Calculated properties

When orthorhombic CaIrIn2 [Cmcm, No. 63] is calculated with vdW-DF-C09 (remark: doubtful: it includes the strain energy of another functional's geometry), the formation energy per atom is -0.43 eV atom⁻¹.